## first activated complex in the rupture of the In-N bond of the InN model cluster InF$_{2}$(H$_{2}$O)-NHIn(OH)$_{2}$(H$_{2}$O) by the F⁻ anion in aqueous medium, 3 further explicit waters, etchant at 1 mol/L, a path on which the metal first binds the new group; at this point: In-F forms
B3LYP-D4/C-PCM results
In-N distance (bond to the leaving group): 2.194 Å
magnitude of the imaginary frequency: 94 cm-1
In-F distance (forming bond): 2.828 Å
angle between the forming bond and the bond to the leaving group: 73 degrees